## Hf2AlRu3 (P-3m1, no. 164)
PBEsol results
longitudinal speed of sound in a polycrystal: 5.335 km/s
transverse speed of sound in a polycrystal: 2.855 km/s
elastic Debye temperature: 381.9 K